{"compound": "amorphous Si2N2O with surface coverages of 1.7 nm⁻² for NH2, 3.4 nm⁻² for OH and 3.4 nm⁻² for NH", "system": "reaction Ge2H6 → Ge2H5* + H* (with the H going to the surface's N or O, opening one of the surface's Si-N bonds), 1.18 nm² periodic slab model", "method": "ωB97M-V//r²SCAN+rVV10", "remark": "not checked against measurements; its edge-sharing tetrahedra may be unusually reactive; one patch of a glass that a learned potential made; the slab has a lower form", "ΔE, separated reactants → adsorbed products [eV]": -0.04}
{"compound": "amorphous Ta2O5 with 4.7 OH per nm²", "system": "reaction RuCp2 → Ru(C5H5)* + C5H5* (RuCp2 = bis(cyclopentadienyl)ruthenium), 1.27 nm² cell", "method": "HSE06-D3(BJ)//r²SCAN+rVV10", "remark": "not checked against measurements; one patch of a glass that a learned potential made; the slab has a lower form", "ΔE, separated reactants → adsorbed products [eV]": 1.02}
{"compound": "the reaction CCHCHC* + O* → CCHCC* + OH* on W(110)", "method": "rev-vdW-DF2", "remark": "not checked against measurements", "ΔrE for separately adsorbed species [eV]": 1.26}
{"compound": "amorphous Al2O3 film surface with an areal OH density of 7.2/nm²", "system": "reaction SiCl4 → SiCl3* + Cl*, 1.11 nm² periodic slab model", "method": "r²SCAN+rVV10", "remark": "not checked against measurements; a product has no bond to the surface, and might desorb; one patch of a glass that a learned potential made; other bonds change too; the slab has a lower form", "reaction energy to the adsorbed products relative to the separated reactants (annealed surface) [eV]": -1.20}
{"compound": "amorphous Si3N4 network", "system": "reaction Si-N + HCl → Si-Cl + H-N of one molecule with one Si-N bond, for one 1.65 Å Si–N bond chosen for its low-energy transition state, attacked Si coordinated by 4 N, leaving N by 3 Si, Si–N–Si angles 118° and 132° to that bond", "method": "r²SCAN+rVV10", "remark": "this method missed its lab check on reaction energies; a learned potential made the glass; the molecule falls apart with no barrier; the attacked bond doesn't fully break", "product-state energy with the free molecule plus empty glass as the zero of energy (negative = more stable) [eV]": -0.06}
{"compound": "the reaction RuF5* + AlH3* → AlH3F* + RuF4* on Ru(0001)", "method": "optB88-vdW//rev-vdW-DF2", "remark": "this method puts whole depositions too far uphill", "ΔrE for separately adsorbed species [eV]": -2.26}
{"compound": "amorphous MoO3 with 4.1 OH per nm² (a model of molybdenum's native oxide)", "system": "reaction O-[C6H11]* + HfCl4 → O-HfCl3* + [C6H11]Cl at a full inhibitor layer of 3-hexyne (bound by hexyne + H* → C6H11*; 2.7 per nm²), 1.46 nm² cell", "method": "rev-vdW-DF2//r²SCAN+rVV10", "remark": "not checked against measurements; one patch of a glass that a learned potential made; other bonds change too", "ΔE, separated reactants → adsorbed products [eV]": -0.41, "E(separated products) − E(separated reactants) [eV]": -0.20}
{"compound": "surface reaction CHCHC(ads) + O(ads) → CCHC(ads) + OH(ads) on Rh(111)", "method": "RPBE//rev-vdW-DF2", "remark": "not checked against measurements", "ΔrE for separately adsorbed species [eV]": 0.58}
{"compound": "hydrogenated amorphous silicon-carbon alloy (a-SiC:H) with 42 at.% H (model composition Si40C44H60)", "system": "reaction Si-C + HF → Si-F + H-C of one molecule with one Si-C bond, lowest among the bonds of this kind examined", "method": "rev-vdW-DF2 on r²SCAN+rVV10 geometries", "remark": "the same calculation in r2SCAN+rVV10 missed its lab check on reaction energies; the glass is a bond-switching model", "product-state energy with the free molecule plus empty glass as the zero of energy (negative = more stable) [eV]": -1.90}
{"compound": "dissociation step AlH2(N(CH3)3)(ad) → AlH2(ad) + N(CH3)3(ad) on the Al-terminated RuAl(100) slab", "method": "RPBE//rev-vdW-DF2", "remark": "this method puts whole depositions too far uphill", "ΔrE for separately adsorbed species [eV]": -0.14}
{"compound": "cyclo[CH(SiH3)CHCHCHCH]* ⟶ cyclo[CH(SiH2)CHCHCHCH]* + H* on Mo3Si(110) with Si termination", "method": "RPBE//rev-vdW-DF2", "remark": "not checked against measurements", "ΔrE for separately adsorbed species [eV]": 0.19}
{"compound": "adsorbate-free Si(100) with p(2×2) dimer buckling", "system": "reaction B2H6 → B2H5* + H*, 1.18 nm² periodic slab model", "method": "r²SCAN+rVV10", "remark": "not checked against measurements; other bonds change too", "ΔE, separated reactants → adsorbed products [eV]": -1.95}
{"compound": "cyclo[C(CH2CH3)(SiCl)CHCHCHCH]* ⟶ cyclo[C(CH2CH3)(Si)CHCHCHCH]* + Cl* on CoSi2(111) with Si termination", "method": "r²SCAN+rVV10//rev-vdW-DF2", "remark": "not checked against measurements", "ΔrE for separately adsorbed species [eV]": -0.13}
{"compound": "H-elimination step cyclo[CCHCH(O)CHCH]* → cyclo[CCCH(O)CHCH]* + H* on an Mo(321) slab", "method": "optB88-vdW//rev-vdW-DF2", "remark": "not checked against measurements", "ΔrE for separately adsorbed species [eV]": -0.78}
{"compound": "splitting of Ti(CH2)(CH3)* into Ti(CH3)* and CH2* on the C54-TiSi2(111) surface with silicon as the outermost layer", "method": "RPBE//rev-vdW-DF2", "remark": "this method puts whole depositions too far uphill", "ΔrE for separately adsorbed species [eV]": -0.10}
{"compound": "the reaction BF* → B* + F* on Ir(111)", "method": "optB88-vdW//rev-vdW-DF2", "remark": "not checked against measurements", "ΔrE for separately adsorbed species [eV]": 2.15}
{"compound": "α-cristobalite SiO2(101) with 4.9 Si-H per nm²", "system": "reaction aniline → NHPh* + H* (by N-H scission, opening one of the surface's Si-O bonds), 1.63 nm² cell", "method": "r²SCAN+rVV10", "remark": "not checked against measurements", "ΔE, separated reactants → adsorbed products [eV]": 0.93}
{"compound": "CH3CH2C(ads) → CH3CHC(ads) + H(ads) on NiSi(010) (Ni/Si termination, b < a < c)", "method": "rev-vdW-DF2", "remark": "not checked against measurements", "ΔrE for separately adsorbed species [eV]": -0.20}
{"compound": "decomposition of surface-bound CCHCHO to surface-bound CCHCO and hydrogen adatom on Co(0001)", "method": "rev-vdW-DF2", "remark": "not checked against measurements", "ΔrE for separately adsorbed species [eV]": 0.00}
{"compound": "the reaction Al(CH3)(Cp)* → Al(Cp)* + CH3* on Al/Ir-terminated IrAl(110)", "method": "rev-vdW-DF2", "remark": "this method puts whole depositions too far uphill", "ΔrE for separately adsorbed species [eV]": 0.50}
{"compound": "(OH + H)/GaN(10-10) (1 OH per top Ga site, 1 H per top N site)", "system": "etch step *NH + HCl(g) → Cl (on 1 Ga) + *NH-H (HCl splitting its H-Cl bond), lateral cell size: 0.99 nm²", "method": "r²SCAN+rVV10", "remark": "not checked against measurements", "ΔE (separated reactants → product) [eV]": 0.83}
{"compound": "the reaction Ni(dmap)* → Ni* + dmap* on Ni-terminated δ-Ni2Si(100) (axes b < a < c)", "system": "dmap: 1-dimethylamino-2-propoxide", "method": "r²SCAN+rVV10//rev-vdW-DF2", "remark": "this method puts whole depositions too far uphill", "ΔrE for separately adsorbed species [eV]": -0.13}
{"compound": "CH3N(CH3)CH2CHN(CH)CH3* → CH3N(CH3)CH2CHN(C)CH3* + H* on Al/Co-terminated CoAl(110)", "method": "r²SCAN+rVV10//rev-vdW-DF2", "remark": "not checked against measurements; the slab's lower magnetic state isn't used", "ΔrE for separately adsorbed species [eV]": -0.53}
{"compound": "reaction HI* → H* + I* on Mo/N-terminated β-Mo2N(001)", "method": "optB88-vdW//rev-vdW-DF2", "remark": "not checked against measurements", "ΔrE for separately adsorbed species [eV]": -2.29}